Simulation summary

orthorhombic Cs2TaF4 [Fmmm, #69]; r2SCAN+D3(BJ); formation energy -2.3 eV/atom
MgLu2Zn [Fm-3m]; WC; formation energy -0.1 eV/atom
orthorhombic Ag2ZnSiS2Se2 [Fmm2, #42]; PET-OMat-S (machine-learned potential); minimum optical phonon frequency ω_min at the Γ point (imaginary modes negative) 41.37 1/cm
LiTaOsSn [F-43m]; PET-OMat-S (machine-learned potential); mean atomic volume 16 Å³/atom
orthorhombic TaW3Mo4 [Pmmm, #47], lattice fixed to that of TaNb3Mo4; rSCAN; mean density of states in a window of roughly ±0.2 eV centred on E_F 0.500 states/eV per atom
cubic Cu2In [Fd-3m, #227]; r2SCAN; unit-cell parameter a 7.056 Å; volumetric mass density 9.148 g cm⁻³; average nearest-neighbor distance 2.638 Å
hexagonal ZrS2 [P6_3mc, #186]; HSE06+D3; theoretical lowest direct band-gap energy E_dir 2.574 eV
ThSi2-type YSi2 [I41/amd], +1.5% biaxial strain in the (110) plane; optB88-vdW; mean density of states in a window of roughly ±0.2 eV centred on E_F 0.356 states/eV per atom; strain energy 4.552 meV/atom; average in-plane stress (tensile positive) 2.441 GPa